Simulation summary

[DFT-r2SCAN] CdSO4 in Cmcm: Frohlich coupling (hole) = 6.2, Frohlich coupling (electron) = 3.2
[DFT-r2SCAN] zinc-blende AlAs in F-43m: Frohlich coupling (hole) = 0.30, Frohlich coupling (electron) = 0.23
[DFT-r2SCAN] CdHg₂MgSe₄ in I4̄2m, no. 121: Frohlich coupling (hole) = 1.4, Frohlich coupling (electron) = 0.56
[DFT-r2SCAN] ZnGeAsP in I2₁2₁2₁, no. 24: Frohlich coupling (hole) = 0.12, Frohlich coupling (electron) = 0.095
[DFT-r2SCAN] rhombohedral YOF in R-3m: Frohlich coupling (hole) = 6.7, Frohlich coupling (electron) = 4.6
[DFT-r2SCAN] Al₆Ge₅ in R3̄c, no. 167: Frohlich coupling (hole) = 0.20, Frohlich coupling (electron) = 0.12
[DFT-r2SCAN] Hf₂ON₂ in I4/mmm, no. 139: Frohlich coupling (hole) = 1.3, Frohlich coupling (electron) = 0.95
[DFT-r2SCAN] ZrP₂S₆ in P4₂/m, no. 84: Frohlich coupling (hole) = 1.3, Frohlich coupling (electron) = 1.1
[DFT-r2SCAN] CdAg₂GeS₄ in Pna2₁, no. 33: Frohlich coupling (hole) = 1.2, Frohlich coupling (electron) = 0.46
[DFT-r2SCAN] BiRbO₂ in C2/c, no. 15: Frohlich coupling (hole) = 4.5, Frohlich coupling (electron) = 3.0
[DFT-r2SCAN] HfGeTe₄ in Cmc2₁, no. 36: Frohlich coupling (hole) = 0.28, Frohlich coupling (electron) = 0.25
[DFT-r2SCAN] tetragonal barium peroxide in I4/mmm, no. 139: Frohlich coupling (hole) = 7.5, Frohlich coupling (electron) = 3.2
[DFT-r2SCAN] Ca5Al2Sb6 in Pbam: Frohlich coupling (hole) = 0.53, Frohlich coupling (electron) = 0.43
[DFT-r2SCAN] Hf₃Sr₂O₈ in C2/m, no. 12: Frohlich coupling (hole) = 5.5, Frohlich coupling (electron) = 3.5
[DFT-r2SCAN] TaSrF₇ in P2₁/m, no. 11: Frohlich coupling (hole) = 12, Frohlich coupling (electron) = 18
[DFT-r2SCAN] Al₇BN₈ in Cm, no. 8: Frohlich coupling (hole) = 1.8, Frohlich coupling (electron) = 0.94